Calculated properties

Compound	Case	Theory	Remark	Result
the sublimation Ga2(C2H4S2)2(Me)2(s) → Ga2(C2H4S2)2(Me)2(g) (C2H4S2 has SMILES [S-]CC[S-])	molecular crystal, space group P-1, 1 formula unit per primitive cell	r²SCAN-D4//rev-vdW-DF2	the same calculation in rev-vdW-DF2 missed its lab check on differences between like compounds; a free molecule has an imaginary mode	magnitude of the static lattice energy (vibrations neglected) 132.5 kJ/mol; latent heat of sublimation at 298 K 125.7 kJ/mol; D4 dispersion contribution to the static sublimation energy 73.9 kJ/mol
Gd(C5H5)3(s)	molecules joined by long bonds, space group P21/c, 8 formula units per primitive cell, hypothetical packing copied from the Ho analogue	rev-vdW-DF2	this method missed its lab check on differences between like compounds; this functional's sublimation energies depend on the pseudopotentials	magnitude of the static lattice energy (vibrations neglected) 139.7 kJ/mol; estimated sublimation enthalpy ΔH_sub at 298 K (static ΔE_sub − 2RT) 134.8 kJ/mol; ΔE (crystal → unrelaxed gas-phase molecules) 164.2 kJ/mol; energy change upon gas-phase geometry optimization of a molecule extracted from the crystal -24.4 kJ/mol
solid Co(C8H12P)(C8H12) (C8H12P has SMILES Cc1[p-]c(C)c(C)c1C, C8H12 has SMILES CC1=C(C)C(C)=C1C)	molecular crystal, space group P21/c, 4 formula units per primitive cell	r²SCAN-D4//rev-vdW-DF2	the same calculation in rev-vdW-DF2 missed its lab check on differences between like compounds	magnitude of the static lattice energy (vibrations neglected) 99.0 kJ/mol; estimated sublimation enthalpy ΔH_sub at 298 K (static ΔE_sub − 2RT) 94.1 kJ/mol; D4 dispersion contribution to the static sublimation energy 64.7 kJ/mol
sublimation 1/3 In3(C2H6Sb)3(Me)6(s) → InC4H12Sb(g) (C2H6Sb has SMILES [CH3][Sb-][CH3])	molecular crystal, space group P21/c, 4 formula units per primitive cell	rev-vdW-DF2	this method missed its lab check on differences between like compounds; this functional's sublimation energies depend on the pseudopotentials	magnitude of the static lattice energy (vibrations neglected) 132.3 kJ/mol; latent heat of sublimation at 298 K 125.2 kJ/mol
solid Rh(C15H27Si)(C6H10) (C15H27Si has SMILES Cc1c(C)c([Si](C)(C)C(C)(C)C)[c-](C)c1C, C6H10 has SMILES C=C(C)C(=C)C)	molecular crystal, space group P-1, 2 formula units per primitive cell	r²SCAN+rVV10//rev-vdW-DF2	the same calculation in rev-vdW-DF2 missed its lab check on differences between like compounds	magnitude of the static lattice energy (vibrations neglected) 131.5 kJ/mol; estimated sublimation enthalpy ΔH_sub at 298 K (static ΔE_sub − 2RT) 126.6 kJ/mol
solid Hf(C13H14)(OMe)(Me) (C13H14 has SMILES CC(C)(c1ccc[cH-]1)c1ccc[cH-]1)	molecular crystal, space group P21/c, 4 formula units per primitive cell, hypothetical packing copied from the Zr analogue	rev-vdW-DF2	this method missed its lab check on differences between like compounds; this functional's sublimation energies depend on the pseudopotentials	magnitude of the static lattice energy (vibrations neglected) 112.3 kJ/mol; latent heat of sublimation at 298 K 107.9 kJ/mol; ΔE (crystal → unrelaxed gas-phase molecules) 116.3 kJ/mol; energy change upon gas-phase geometry optimization of a molecule extracted from the crystal -4.0 kJ/mol
solid Hf(C9H18NO)3(NMe2) (C9H18NO has SMILES CC(C)(C)N=C([O-])C(C)(C)C)	molecular crystal, space group P21/c, 4 formula units per primitive cell, hypothetical packing copied from the Zr analogue, an ordered model of a disordered crystal	r²SCAN+rVV10//rev-vdW-DF2	the same calculation in rev-vdW-DF2 missed its lab check on differences between like compounds	magnitude of the static lattice energy (vibrations neglected) 162.1 kJ/mol; estimated sublimation enthalpy ΔH_sub at 298 K (static ΔE_sub − 2RT) 157.2 kJ/mol
solid Ni(C6H9O2)2 (C6H9O2 has SMILES CC(=O)C(C)=C(C)[O-])	molecular crystal, space group P-1, 1 formula unit per primitive cell	r²SCAN+rVV10//rev-vdW-DF2	the same calculation in rev-vdW-DF2 missed its lab check on differences between like compounds; a free molecule has an imaginary mode	magnitude of the static lattice energy (vibrations neglected) 148.5 kJ/mol; latent heat of sublimation at 298 K 143.2 kJ/mol
solid Ta(C5H10N)5 (C5H10N has SMILES C1CC[N-]CC1)	molecular crystal, space group P21/c, 4 formula units per primitive cell	rev-vdW-DF2	this method missed its lab check on differences between like compounds; this functional's sublimation energies depend on the pseudopotentials	magnitude of the static lattice energy (vibrations neglected) 152.7 kJ/mol; estimated sublimation enthalpy ΔH_sub at 298 K (static ΔE_sub − 2RT) 147.7 kJ/mol; ΔE (crystal → unrelaxed gas-phase molecules) 161.6 kJ/mol; energy change upon gas-phase geometry optimization of a molecule extracted from the crystal -8.9 kJ/mol
solid Rh(C6H10)(C5H5) (C6H10 has SMILES C=C(C)C(=C)C)	molecular crystal, space group P21/c, 4 formula units per primitive cell, hypothetical packing copied from the Co analogue	rev-vdW-DF2	this method missed its lab check on differences between like compounds; this functional's sublimation energies depend on the pseudopotentials	magnitude of the static lattice energy (vibrations neglected) 90.1 kJ/mol; estimated sublimation enthalpy ΔH_sub at 298 K (static ΔE_sub − 2RT) 85.1 kJ/mol; ΔE (crystal → unrelaxed gas-phase molecules) 91.8 kJ/mol; energy change upon gas-phase geometry optimization of a molecule extracted from the crystal -1.7 kJ/mol
the sublimation Cu2(C10H21N2O)2(s) → Cu2(C10H21N2O)2(g) (C10H21N2O has SMILES CC(C)N=C([N-]C(C)C)OC(C)C)	molecular crystal, space group P21/c, 4 formula units per primitive cell, an ordered model of a disordered crystal	r²SCAN+rVV10//rev-vdW-DF2	the same calculation in rev-vdW-DF2 missed its lab check on differences between like compounds	magnitude of the static lattice energy (vibrations neglected) 154.9 kJ/mol; estimated sublimation enthalpy ΔH_sub at 298 K (static ΔE_sub − 2RT) 150.0 kJ/mol
solid Hf(C11H19NSi)Cl2 (C11H19NSi has SMILES CC(C)(C)[N-][Si](C)(C)c1ccc[cH-]1)	molecular crystal, space group P-1, 2 formula units per primitive cell, hypothetical packing copied from the Ti analogue, an ordered model of a disordered crystal	r²SCAN-D4//rev-vdW-DF2	the same calculation in rev-vdW-DF2 missed its lab check on differences between like compounds	magnitude of the static lattice energy (vibrations neglected) 88.9 kJ/mol; estimated sublimation enthalpy ΔH_sub at 298 K (static ΔE_sub − 2RT) 83.9 kJ/mol; D4 dispersion contribution to the static sublimation energy 58.4 kJ/mol
sublimation Sm(C2H12B2N)3(s) → Sm(C2H12B2N)3(g) (C2H12B2N has SMILES [BH3-][N+]([BH3-])(C)C)	chain structure, space group P21/c, 4 formula units per primitive cell	r²SCAN-D4//rev-vdW-DF2	the same calculation in rev-vdW-DF2 missed its lab check on differences between like compounds	magnitude of the static lattice energy (vibrations neglected) 115.1 kJ/mol; estimated sublimation enthalpy ΔH_sub at 298 K (static ΔE_sub − 2RT) 110.1 kJ/mol; D4 dispersion contribution to the static sublimation energy 72.2 kJ/mol
solid C10H36N10Si2 (SMILES CN(C)N[SiH](NN(C)C)N(N(C)C)[SiH](NN(C)C)NN(C)C)	molecular crystal, space group P-1, 4 formula units per primitive cell	rev-vdW-DF2	this method missed its lab check on differences between like compounds; this functional's sublimation energies depend on the pseudopotentials	magnitude of the static lattice energy (vibrations neglected) 131.1 kJ/mol; estimated sublimation enthalpy ΔH_sub at 298 K (static ΔE_sub − 2RT) 126.1 kJ/mol; ΔE (crystal → unrelaxed gas-phase molecules) 138.6 kJ/mol; energy change upon gas-phase geometry optimization of a molecule extracted from the crystal -7.5 kJ/mol
solid Pd(C9H12F6NO2)2 (C9H12F6NO2 has SMILES COCCN=C(C)CC([O-])(C(F)(F)F)C(F)(F)F)	molecular crystal, space group P-1, 1 formula unit per primitive cell	rev-vdW-DF2	this method missed its lab check on differences between like compounds; this functional's sublimation energies depend on the pseudopotentials	magnitude of the static lattice energy (vibrations neglected) 162.7 kJ/mol; latent heat of sublimation at 298 K 157.0 kJ/mol; ΔE (crystal → unrelaxed gas-phase molecules) 174.2 kJ/mol; energy change upon gas-phase geometry optimization of a molecule extracted from the crystal -11.5 kJ/mol
solid Tm(C2H12B2N)3(thf) (C2H12B2N has SMILES [BH3-][N+]([BH3-])(C)C)	molecular crystal, space group P21/c, 4 formula units per primitive cell	r²SCAN-D4//rev-vdW-DF2	the same calculation in rev-vdW-DF2 missed its lab check on differences between like compounds	magnitude of the static lattice energy (vibrations neglected) 131.7 kJ/mol; estimated sublimation enthalpy ΔH_sub at 298 K (static ΔE_sub − 2RT) 126.7 kJ/mol; D4 dispersion contribution to the static sublimation energy 83.7 kJ/mol
solid C8H24GeN4O4 (SMILES CN(C)[O][Ge]([O]N(C)C)([O]N(C)C)[O]N(C)C)	molecular crystal, space group P-1, 2 formula units per primitive cell	PBE0-D4//rev-vdW-DF2	the same calculation in rev-vdW-DF2 missed its lab check on differences between like compounds	magnitude of the static lattice energy (vibrations neglected) 92.8 kJ/mol; estimated sublimation enthalpy ΔH_sub at 298 K (static ΔE_sub − 2RT) 87.9 kJ/mol; D4 dispersion contribution to the static sublimation energy 99.8 kJ/mol
solid Sc(iPr-guan)3	molecular crystal, space group P-1, 2 formula units per primitive cell	rev-vdW-DF2	this method missed its lab check on differences between like compounds; this functional's sublimation energies depend on the pseudopotentials	magnitude of the static lattice energy (vibrations neglected) 150.5 kJ/mol; latent heat of sublimation at 298 K 147.2 kJ/mol; ΔE (crystal → unrelaxed gas-phase molecules) 157.5 kJ/mol; energy change upon gas-phase geometry optimization of a molecule extracted from the crystal -7.0 kJ/mol
solid Sn(OCH2tBu)2	molecules joined by long bonds, space group P1, 2 formula units per primitive cell	rev-vdW-DF2	this method missed its lab check on differences between like compounds; the molecule's bonding changes as it leaves the crystal; this functional's sublimation energies depend on the pseudopotentials	magnitude of the static lattice energy (vibrations neglected) 171.1 kJ/mol; latent heat of sublimation at 298 K 167.1 kJ/mol; ΔE (crystal → unrelaxed gas-phase molecules) 229.9 kJ/mol; energy change upon gas-phase geometry optimization of a molecule extracted from the crystal -58.8 kJ/mol
solid Cr(CH2SiMe3)4 (CH2SiMe3 has SMILES C[Si](C)(C)[CH2-])	molecular crystal, space group C2/c, 2 formula units per primitive cell, an ordered model of a disordered crystal	r²SCAN+rVV10//rev-vdW-DF2	the same calculation in rev-vdW-DF2 missed its lab check on differences between like compounds	magnitude of the static lattice energy (vibrations neglected) 104.8 kJ/mol; estimated sublimation enthalpy ΔH_sub at 298 K (static ΔE_sub − 2RT) 99.9 kJ/mol
solid Ca(C9H10BN6)2 (C9H10BN6 has SMILES c1cnn([BH-](n2cccn2)n2cccn2)c1)	molecular crystal, space group P21/c, 4 formula units per primitive cell, hypothetical packing copied from the Sr analogue	r²SCAN-D4//rev-vdW-DF2	the same calculation in rev-vdW-DF2 missed its lab check on differences between like compounds	magnitude of the static lattice energy (vibrations neglected) 152.8 kJ/mol; estimated sublimation enthalpy ΔH_sub at 298 K (static ΔE_sub − 2RT) 147.9 kJ/mol; D4 dispersion contribution to the static sublimation energy 102.9 kJ/mol
solid Ga(iPr-guan)3	molecular crystal, space group P-1, 2 formula units per primitive cell, hypothetical packing copied from the In analogue	r²SCAN-D4//rev-vdW-DF2	the same calculation in rev-vdW-DF2 missed its lab check on differences between like compounds	magnitude of the static lattice energy (vibrations neglected) 132.2 kJ/mol; estimated sublimation enthalpy ΔH_sub at 298 K (static ΔE_sub − 2RT) 127.2 kJ/mol; D4 dispersion contribution to the static sublimation energy 98.6 kJ/mol
sublimation 1/2 Al2(NEt2)2(tBu)2Cl2(s) → AlC8ClH19N(g)	molecular crystal, space group P-1, 1 formula unit per primitive cell, hypothetical packing copied from the Ga analogue	r²SCAN-D4//rev-vdW-DF2	the same calculation in rev-vdW-DF2 missed its lab check on differences between like compounds	magnitude of the static lattice energy (vibrations neglected) 188.1 kJ/mol; latent heat of sublimation at 298 K 182.2 kJ/mol
solid C10H32Si6 (SMILES C[SiH]1[Si](C)(C)[Si](C)(C)[SiH](C)[Si](C)(C)[Si]1(C)C)	molecular crystal, space group P21/c, 2 formula units per primitive cell	rev-vdW-DF2	this method missed its lab check on differences between like compounds; this functional's sublimation energies depend on the pseudopotentials	magnitude of the static lattice energy (vibrations neglected) 110.5 kJ/mol; latent heat of sublimation at 298 K 106.3 kJ/mol; ΔE (crystal → unrelaxed gas-phase molecules) 113.9 kJ/mol; energy change upon gas-phase geometry optimization of a molecule extracted from the crystal -3.5 kJ/mol